Computed values

1. Mg2C3 [C2/m]: r2SCAN lattice thermal conductivity in its best direction at 300 K by the Boltzmann equation in r2SCAN 17.61 W/(m K)
2. chalcopyrite AgAlS2 [I-42d]: r2SCAN lattice thermal conductivity in its best direction at 300 K by the Boltzmann equation in r2SCAN 1.22 W/(m K)
3. AgZn₃GaS₅ [P1, No. 1]: r²SCAN+rVV10 lattice thermal conductivity in its best direction at 300 K by the Boltzmann equation in r2SCAN 5.52 W/(m K)
4. ordered W₀.₇₅Mo₀.₂₅S₂ [P6̄m2, No. 187]: r²SCAN+rVV10 lattice thermal conductivity in its best direction at 300 K by the Boltzmann equation in r2SCAN 184.19 W/(m K), rise in the lattice thermal conductivity in r2SCAN with dispersion forces at 300 K with one isotope of each element 33.3 %
5. ordered ZnTe₀.₂₅Se₀.₇₅ [R3m, No. 160]: r2SCAN lattice thermal conductivity in its best direction at 300 K by the Boltzmann equation in r2SCAN 12.35 W/(m K)
6. Sc₂TeO₆ (scandium tellurate) [P4₂/mnm, No. 136], temperature: 300: r2SCAN lattice thermal conductivity in its best direction at 300 K by the Boltzmann equation in r2SCAN 18.71 W/(m K), mean lattice thermal conductivity with one isotope of each element at 300 K by the Boltzmann equation in r2SCAN 18.57 W/(m K), share of the heat-carrying phonons' scattering that is by four-phonon collisions at 300 K by the Boltzmann equation in r2SCAN 3.1 %, free path beyond which half of the heat is carried at 300 K by the Boltzmann equation in r2SCAN 70.6 nm, lattice thermal conductivity along a at 300 K by the Boltzmann equation in r2SCAN 18.11 W/(m K), lattice thermal conductivity along b at 300 K by the Boltzmann equation in r2SCAN 18.11 W/(m K)
7. TiSn₄O₁₀ [P4₂/mnm, No. 136], temperature: 300: r2SCAN lattice thermal conductivity in its best direction at 300 K by the Boltzmann equation in r2SCAN 21.64 W/(m K), mean lattice thermal conductivity with one isotope of each element at 300 K by the Boltzmann equation in r2SCAN 21.08 W/(m K), share of the heat-carrying phonons' scattering that is by four-phonon collisions at 300 K by the Boltzmann equation in r2SCAN 3.5 %, free path beyond which half of the heat is carried at 300 K by the Boltzmann equation in r2SCAN 73.3 nm, lattice thermal conductivity along a at 300 K by the Boltzmann equation in r2SCAN 19.35 W/(m K), lattice thermal conductivity along b at 300 K by the Boltzmann equation in r2SCAN 19.35 W/(m K)
8. Cr₂UO₆ [P3̄1m, No. 162], temperature: 300, grain: 20: r2SCAN (remark: without scattering by spins) lattice thermal conductivity in its best direction at 300 K by the Boltzmann equation in r2SCAN 24.62 W/(m K), mean lattice thermal conductivity with one isotope of each element at 300 K by the Boltzmann equation in r2SCAN 23.57 W/(m K), lattice thermal conductivity along a at 300 K by the Boltzmann equation in r2SCAN 22.93 W/(m K), lattice thermal conductivity along b at 300 K by the Boltzmann equation in r2SCAN 22.93 W/(m K), lattice thermal conductivity along c at 300 K by the Boltzmann equation in r2SCAN 24.62 W/(m K)
9. LuAuO2 [R-3m]: r2SCAN lattice thermal conductivity in its best direction at 300 K by the Boltzmann equation in r2SCAN 8.31 W/(m K)
10. Li₄Ca₃P₄ [Immm, No. 71]: r2SCAN lattice thermal conductivity in its best direction at 300 K by the Boltzmann equation in r2SCAN 6.05 W/(m K)
11. TlBiSe₂ (thallium bismuth diselenide) [R3̄m, No. 166]: r²SCAN+rVV10 lattice thermal conductivity in its best direction at 300 K by the Boltzmann equation in r2SCAN 1.18 W/(m K)
12. Ag₂In₂TeS₃ [C2, No. 5]: r²SCAN+rVV10 lattice thermal conductivity in its best direction at 300 K by the Boltzmann equation in r2SCAN 0.71 W/(m K)
13. BaGa₂As₂ [P2₁/c, No. 14]: r2SCAN lattice thermal conductivity in its best direction at 300 K by the Boltzmann equation in r2SCAN 2.56 W/(m K)
14. ZnIn₂SnSb₄ [I4̄2m, No. 121]: r²SCAN+rVV10 lattice thermal conductivity in its best direction at 300 K by the Boltzmann equation in r2SCAN 11.24 W/(m K)
15. rutile SnO2 [P42/mnm]: r2SCAN lattice thermal conductivity in its best direction at 300 K by the Boltzmann equation in r2SCAN 59.88 W/(m K)
16. MgBeSi₂P₄ [I4̄, No. 82]: r2SCAN lattice thermal conductivity in its best direction at 300 K by the Boltzmann equation in r2SCAN 36.99 W/(m K)